First-principles data

| crystal | space group | functional | V/N [Å^3/atom] |
|---|---|---|---|
| Ag₄Ni₅ intermetallic | C2/m | DFT (PBEsol) | 13.2 |
| FrAlPo2 | C2/c | DFT (r2SCAN) | 45.6 |